First-principles data

Compound & System & Theory & Remark & Activation barrier relative to the adsorbed state [eV] & E$_{TS}$ − E(separated reactants) [eV] & Reverse activation barrier measured from the adsorbed final state [eV] & Energetic span δE, max(E$_{j}$ − E$_{i}$) with state j after state i, desorption included [eV] \\
\hline
α-cristobalite SiO2(101) with 4.9 single silanols per nm² & reaction O-Ni(EtCp)* + H2O → O-Ni(OH)* + EtCpH (co-reactant's ligand exchange; following O-H* + Ni(EtCp)2 → O-Ni(EtCp)* + EtCpH; the grafted Ni is bonded to one O and one OH of the surface), 1.63 nm² cell & r²SCAN+rVV10 & this method missed its lab check on barriers; a lower path may exist & 1.17 & 0.32 & 0.34 & 1.75 \\